| Formula | Case | Functional | Remark | Result |
|---|---|---|---|---|
| 4-formula-unit SrTiO3 perovskite supercell with 3 Ba substituted for Sr | lowest arrangement found, (001) film at -2% biaxial strain, space group P4mm | r2SCAN+rVV10 | not checked against measurements; for one orientation of the dopants | average length of the bonds to barium 2.803 Å; min. Ba bond length 2.751 Å; effective number of nearest neighbors around Ba 11.8; greatest distance of any Ba atom from its ideal site 0.11 Å; average length of the bonds to strontium 2.766 Å; min. Sr bond length 2.688 Å |
| perovskite BaSnO3 | (001) film at +3% biaxial strain, space group Fmmm | r2SCAN+rVV10 | not checked against measurements; its symmetry isn't settled | average length of the bonds to barium 2.952 Å; min. Ba bond length 2.901 Å; effective number of nearest neighbors around Ba 11.9; greatest distance of any Ba atom from its ideal site 0.00 Å; average length of the bonds to tin 2.085 Å; min. Sn bond length 2.027 Å |
| cell of 16 MgO formula units in the NaCl structure with 4 Ba substituting for Mg | stress-free P1 structure, one SQS configuration | r2SCAN+rVV10 | not checked against measurements; the rock-salt cell is probably only metastable; the rock-salt cell is partly reconstructed | average length of the bonds to barium 2.609 Å; min. Ba bond length 2.395 Å; effective number of nearest neighbors around Ba 5.4; greatest distance of any Ba atom from its ideal site 0.44 Å; average length of the bonds to magnesium 2.070 Å; min. Mg bond length 1.912 Å |
| ilmenite modification of BaZrO3 | space group R-3, zero stress | r2SCAN+rVV10 | not checked against measurements; the ilmenite-type cell's phonons weren't tested | average length of the bonds to barium 2.685 Å; effective number of nearest neighbors around Ba 5.9; average length of the bonds to zirconium 2.111 Å; effective number of nearest neighbors around Zr 5.9 |